First-principles data

TiZn3Zr2 in P4/mmm, (101) facet, 6.1 Å thick layer | HSE06 | computed band-gap energy: 0.00 eV
ordered Mg0.75Zn0.25Te in Cm | GW (G0W0@HSE06) | computed band-gap energy: 3.25 eV
LaIr4Ge6 in I-42m | HSE06 | computed band-gap energy: 0.00 eV
SbVZr in I4/mmm, (001) facet, 14.3 Å thick layer | HSE06 | computed band-gap energy: 0.00 eV
GaMnSn, thin (001)-oriented layer, ca. 12 Å thick, outermost tin exchanged for zinc | HSE06 | computed band-gap energy: 0.00 eV
Li2NiO3 in C2/m, (010) facet, 8.4 Å thick layer | EV93 | computed band-gap energy: 0.00 eV
Nb2S2SeTe in Pm | rev-vdW-DF2 | computed band-gap energy: 0.00 eV
Ge3SSe5 in P31m | r2SCAN+D3(BJ) | computed band-gap energy: 0.16 eV
CuLi2Sn2 in I41/amd, (101) facet, 8.6 Å thick layer | PBEsol | computed band-gap energy: 0.00 eV
Pb2SSe2Sn in Cm | HSE06 | computed band-gap energy: 0.41 eV
Fe4Mn3 in I4/mmm, (001) facet, 9.8 Å thick layer | r²SCAN | computed band-gap energy: 0.00 eV
AgRhSr4, thin (010)-oriented layer, ca. 14 Å thick, in the ordered crystal's own setting, outermost Sr sites occupied by Ca | HSE06 | computed band-gap energy: 0.00 eV
PtAg5 in P-62m, (10-10) surface, 17.0 Å film | HSE12s | computed band-gap energy: 0.00 eV
ordered In1.5Al0.5O3 in P-6m2, (11-20) facet, 3.4 Å thick layer | HISS | computed band-gap energy: 4.05 eV
AsHf6Sb2, thin (10-10)-oriented layer, ca. 13 Å thick, in the ordered crystal's own setting, outermost Hf sites occupied by Zr | HISS | computed band-gap energy: 0.00 eV
AsIn3SSe2 in Pmn21, (100) facet, 8.2 Å thick layer | HSE06 | computed band-gap energy: 1.95 eV
ordered In0.5Ga0.5Te in P3m1 | HSEsol | computed band-gap energy: 0.88 eV
HfS6Zr2 in P-31m | GLLB-SC | computed band-gap energy: 2.17 eV
AlGa3N2P2 in R3m, (11-20) facet, 3.5 Å thick layer | r2SCAN+SOC | computed band-gap energy: 2.81 eV
ScZr2In3 in Cmmm, (100) surface, 8.8 Å film | HSE06 | computed band-gap energy: 0.00 eV
CaNiSi2 in P63/mmc, (11-20) surface, 9.6 Å film | HISS | computed band-gap energy: 0.00 eV
cubic potassium tantalate | HSE06 | computed band-gap energy: 3.61 eV [measured: band gap 3.5 eV (n-type)]
HgSeTe4Zn4 in R3m, (11-20) facet, 8.6 Å thick layer | PBEsol | computed band-gap energy: 1.42 eV
B2Fe5 in Cmmm, (100) facet, 7.2 Å thick layer | HSE06 | computed band-gap energy: 0.00 eV